DFT results

Within DFT (LDA), Co3Ni (P-6m2) (at 8 GPa) is found to have a magnetic moment of 1.35 μ_B/atom.

Within hybrid DFT (HSE06), Na<sub>2</sub>NiPbO<sub>4</sub> (P2/m) is found to have a magnetic moment of 0.25 μ_B/atom.